Calculated properties

Q: What does r2SCAN+rVV10//rev-vdW-DF2 give for the reaction Mo(N(CH3)2)4(g) + 2 SiH3CH3(g) → MoSi2(s) + 4 CH3NCH2(g) + 4 H2(g) + 2 CH4(g) (remark: this method missed its lab check, putting depositions too far uphill)?
A: The electronic energy of reaction is 1.37 eV, the Gibbs free energy of reaction at 200 °C and 1 bar partial pressure of each gas is -3.61 eV, the Gibbs free energy of reaction at 300 °C and 1 bar partial pressure of each gas is -4.52 eV and the Gibbs free energy of reaction at 400 °C and 1 bar partial pressure of each gas is -5.42 eV.

Task: estimate the ωB97M-V/SMD//B3LYP-D4 result for the aqueous cleavage of the Si-O bond of Si(OH)2F-OH by two HF (with 3 extra water molecules treated explicitly, 1 mol L⁻¹ preassembled etchant, via an associative pathway) (remark: this method missed its lab check).
Answer: electronic part (gas phase) of the Gibbs activation barrier at 25 °C 4.8 kJ mol⁻¹, ΔΔG‡_solv (continuum model, 25 °C) -14.0 kJ mol⁻¹, ZPE correction to the activation free energy at 25 °C 3.9 kJ mol⁻¹, thermal contribution to the activation enthalpy (excluding zero-point energy) at 25 °C -0.6 kJ mol⁻¹ and −TΔS‡ at 25 °C 50.6 kJ mol⁻¹

Q: What does HSE06 on r2SCAN+rVV10 geometries give for polar o-ZrO₂ co-doped on the cation sublattice with Sc (6.25%) and Mo (3.12%) (cell relaxed to zero stress, single Zr₂₉Sc₂MoO₆₄ SQS, all units switched together through Pbcm, oxygen penetrating the cation planes)?
A: The calculated band gap (at the transition state) is 3.19 eV.

Task: estimate the RPBE//r2SCAN+rVV10 result for the reaction O(surface) + 2 HCl(g) → 2 Cl(surface) + H2O(g) on hexagonal La₂O₃(0001), initially bare, with 5.8 O per nm² each replaced by 2 Cl (surface unit cell of 1.20 nm²) (remark: not checked against measurements; a rebuilt layer, which a real surface needn't reach).
Answer: mean ΔE_rxn from zero up to this coverage -2.41 eV and interval-averaged reaction energy (coverage from 3.3/nm² to the current coverage) -2.27 eV

Q: What does a mean-field microkinetic model on r2SCAN+rVV10//rev-vdW-DF2 (worse than guessing on published processes) give for thermal ALD of Ir on Ir(100) using IrF₆ and SiH₄ (doses: 10 Pa for 2 s then 100 Pa for 10 s, with 5 s purges) (remark: this model missed its lab check; some by-products' volatility is assumed; self-limited growth)?
A: The net Ir growth per cycle at 400 °C is 0.96 atoms/nm².

Task: estimate the r2SCAN molecular dynamics result for a primary knock-on oxygen atom in HfO₂ (monoclinic P2_1/c baddeleyite structure with a < b < c and β = 99°, CN = 3 (Hf), 192-atom cell, 0 K, knock-on direction [0.28 -0.91 -1], 45° off aiming at a bonded neighbour, line of flight 0.3 Å from the O atom 2.5 Å in front).
Answer: peak kinetic energy of any non-PKA atom (42.8 eV recoil) 20.9 eV

Task: estimate the PBEsol on r2SCAN geometries result for vacancy-mediated migration of platinum in trigonal Ni₂Al₃ (No. 164) (replacing nickel, with a nickel-site vacancy as its partner) (remark: not checked against measurements; activation energies built on it missed their lab check).
Answer: barrier to migration parallel to the (001) plane 2.64 eV, upper bound on the barrier to 3D long-range migration, E_m 2.94 eV and peak energy of the highest impurity–vacancy exchange step, measured from the most strongly bound impurity–vacancy pair 2.64 eV

Q: What does DFT (r2SCAN) give for vacancy-mediated migration of cadmium in hexagonal TaN (No. 189) (substitutional on the Ta site, paired with a Ta vacancy, chemical potentials limited by the elemental phases or spontaneous vacancy formation, competing compounds neglected) (remark: this method missed its lab check; may not be converged with the cell's size; diffusion in real samples may be far faster)?
A: The activation energy for diffusion including vacancy formation in the tantalum-rich limit is 7.19 eV and the activation energy for diffusion including vacancy formation in the nitrogen-rich limit is 4.49 eV.

Q: What does RPBE//r2SCAN+rVV10 give for the etch reaction ZrO2(s) + 4 CH3SH(g) → Zr(SCH3)4(g) + 2 H2O(g) of bulk crystalline ZrO₂ (P21/c) (remark: only r2SCAN+rVV10 has a lab check's verdict)?
A: The overall reaction energy, normalized per atom removed is 2.46 eV.

Task: estimate the DFT (PBEsol) result for the band of the Hf-C stretch of CH3 bonded to Hf (mixed with the torsion of OH bonded to Si; one mode per cell) at the reacting site after the step O-H* + Hf(MeCp)2Me(OMe) → O-Hf(MeCp)2Me* + MeOH on hydroxylated (101) face of α-cristobalite SiO₂ with 4.9 OH nm⁻² present as single silanols (1.6 nm² supercell) (remark: not checked against measurements; the product may have lower forms).
Answer: I_IR per cell (E ⊥ surface) 1.1 km/mol

Q: What does r2SCAN-D4/SMD//B3LYP-D4 give for HF/HCl etching of the Si–O bond of Si(OH)₂–O in the cyclic cluster Si(OH)₂O(SiH₂O) modelling strained SiO₂, in aqueous solution (with 3 extra water molecules treated explicitly, 1 mol L⁻¹ preassembled etchant, via an associative pathway) (remark: this method missed its lab check; no saddle was found, so a constrained structure stands in for it; in ωB97M-V/SMD it lies below a neighboring minimum, so is no barrier from that side)?
A: The Gibbs free energy of TS2 (Si–O bond cleavage with H transfer) relative to the separated reactants at 25 °C is -29.0 kJ mol⁻¹.

Q: What does LAK with a full core hole on r2SCAN geometries give for an O atom (neighbours Ga at 1.82 Å (which has 4 O), In at 2.11 Å (5 O), In at 2.18 Å (5 O); 3.09 Å from the defect) at an O vacancy (charge 0; the missing O was bonded to 2 In and 1 Ga; nearest metals Zn at 1.5 Å, Ga at 1.8 Å, In at 2.2 Å, In at 2.4 Å and In at 3.7 Å) in amorphous In-Ga-Zn oxide (In:Ga:Zn = 1:2:1) (1 eV broadening, energy scale calibrated to ZnO's measured peak) (remark: not checked against measurements; a learned potential made the glass)?
A: The O K-edge XANES peak height (absolute cross section, peak 1 of 2) is 1.04 Mb and the X-ray absorption cross-section σ at the 2nd of 2 O K-edge peaks is 0.99 Mb.

Task: estimate the harmonic transition-state theory on r2SCAN+rVV10//rev-vdW-DF2 result for the reaction HfCp2(NH)Cl* → Hf(HCl)Cp2N* on Hf/N-terminated HfN(100) (remark: the same calculation in rev-vdW-DF2 missed its lab check on barriers; the barrier may be far too high, as the path may not begin at the reactant's lowest pose; the path's real top is probably higher; probably too high; only an estimate, as no saddle converged; a reactant or product has no intact minimum).
Answer: log10 of the forward rate constant in s⁻¹ at 200 °C -27.1, log10 of the forward rate constant in s⁻¹ at 300 °C -19.6 and log10 of the forward rate constant in s⁻¹ at 400 °C -14.4

Q: What does r2SCAN on r2SCAN+rVV10 geometries give for a surface Pd atom (bonded to H and 9 Pd, and to Si of the adsorbate; 0.1 Å above the adsorbate-free surface's top heavy atom) beside reacted SiH2I2 (split into SiH (on Pd), H (on Pd) and 2 × I (on Pd)) on clean Pd(111) (adsorbed at a surface density of 0.95 × 10¹⁴ per cm²) (remark: other products may be lower)?
A: The Q_Bader of Pd (ground state) is -0.30 e and the Bader charge of Pd with the core hole (hole charge included) is -0.03 e.

Task: estimate the RPBE//r2SCAN+rVV10 result for the ligand transfer F* + NbCl5 → Cl* + NbFCl4, which hands Cl to a top Al atom (originally bonded to 6 F) on six-coordinate site of α-AlF₃(01-12) (surface unit cell of 1.92 nm²) (remark: r2SCAN+rVV10 missed its lab check on barriers; a higher saddle may lie on the way; a lower path may exist; a more strongly bound state lies off this path).
Answer: effective barrier including desorption, defined as the largest rise from any state to a later state 1.07 eV

Task: estimate the DFT (r2SCAN) result for chlorine solute at the Σ9 (114)[1-10] coincidence-site-lattice symmetric tilt boundary in bcc tungsten (replacing W at the most open boundary site, coverage of one solute atom per 0.85 nm²) (remark: this method missed its lab check; the solute relaxes over 1 Å off that site).
Answer: segregation energy from substitutional solution in bulk tungsten (negative when the solute is bound) -2.47 eV

Q: What does rev-vdW-DF2 give for the band of the Si-C stretch of CH3 bonded to Si (one mode per cell) at the reacting site after the step SiH3CH3(g) → SiH2CH3* + H* (at the two atoms of one dimer (bare Si and bare Ge)) on clean Si(001)-2×1 (2.4 nm² cell) (remark: not checked against measurements; the product may have lower forms)?
A: The I_IR per cell (E ⊥ surface) is 15 km/mol.

Q: What does r2SCAN+rVV10 on rev-vdW-DF2 geometries give for an ordered monolayer of the thiol C6H5F9S (R-SH → RS* + ½ H2, R = 1H,1H,2H,2H-perfluorohexyl) on bare NiAl(110) (2.89 molecules per nm², 1 per cell) (remark: not checked against measurements)?
A: The reaction energy per molecule relative to the uncoated surface and gas-phase molecules (negative = favorable) is -1.76 eV and the bare-substrate work function is 4.88 eV.

Q: What does rev-vdW-DF2 give for the reaction Ru(EtCp)(dmpd)* → Ru(CH3C(CH)CHC(CH2)CH3)(EtCp)* + H* on Ru(10-15) precovered with 1.2 (EtCp) per nm² (1.69 nm² cell, dmpd: 2,4-dimethylpentadienyl) (remark: this method missed its lab check on clean surfaces' barriers)?
A: The transition-state energy relative to the adsorbed reactant is 0.33 eV, the transition-state energy referenced to the vapor-phase reactant is -3.44 eV and the TS energy shift, covered minus clean surface, gas-referenced is 0.36 eV.

Q: What does BEEF-vdW on rev-vdW-DF2 geometries give for an ordered monolayer of the thiol C11H22S (R-SH → RS* + ½ H2, R = undec-10-enyl) on bare Al(111) (3.63 molecules per nm², 1 per cell) (remark: not checked against measurements; a thicker slab binds a little more weakly)?
A: The reaction energy per molecule relative to the uncoated surface and gas-phase molecules (negative = favorable) is -1.75 eV.

Task: estimate the r2SCAN+rVV10 result for the etch step (*N)ZrF3 + HCl(g) → *NH + ZrClF3(g) (HCl breaking the last Zr-N back bond; once the site has reacted with 2 HF; Zr in place of the reacting Si atom; the site also has a dative bond to *NH2) on (0001) surface of β-Si₃N₄ terminated by NH₂ (6.0 nm⁻²) and NH (6.0 nm⁻²) (1.50 nm² supercell).
Answer: length of the newly formed N–H bond in the product 1.01 Å

Q: What does HSE06 on r2SCAN geometries give for an O atom (of a hydroxyl; neighbours Ga at 1.84 Å (which has 4 O), In at 2.13 Å (6 O); H at 1.029 Å; 1.03 Å from the defect) at interstitial H (charge -1; as a hydroxyl; nearest metals Ga at 2.1 Å, Ga at 2.3 Å, In at 2.4 Å, Zn at 2.7 Å and Zn at 3.2 Å) in amorphous phase of In-Ga-Zn-O with 2:3:1 cation stoichiometry (remark: such values missed their lab check; a learned potential made the glass; the structure isn't a minimum in HSE06; metals trap two of the electrons, and in HSE06 such forms are almost never as stable as charge +1)?
A: The ¹⁷O C_Q is 6.70 MHz and the η_Q is 0.30.

Task: estimate the DD-RSH-CAM result for Ruᵢ in orthorhombic perovskite PbZrO₃ (No. 55) (remark: this charge state isn't settled).
Answer: distance between Ru and its nearest neighbor O in the +5 charge state 1.86 Å, distance between Ru and its nearest neighbor O in the +4 charge state 1.86 Å, distance between Ru and its nearest neighbor O in the +3 charge state 1.91 Å, distance between Ru and its nearest neighbor O in the +2 charge state 2.11 Å, distance between Ru and its nearest neighbor O in the +1 charge state 2.13 Å and distance between Ru and its nearest neighbor O in the 0 charge state 2.13 Å

Task: estimate the rev-vdW-DF2 result for solid Fe(C10H16NO2)(hmds) (C10H16NO2 has SMILES CC([O-])=CC(C)=NCC1CCCO1) (molecular solid, P21/c, 4 f.u. per primitive cell).
Answer: mean Fe–O bond distance 2.060 Å, mean Fe–N bond distance 1.960 Å, shortest C···H contact between neighbouring molecules 2.67 Å, shortest O···H contact between neighbouring molecules 2.46 Å, closest intermolecular H···H contact 2.20 Å and shortest Fe···C contact between neighbouring molecules 4.00 Å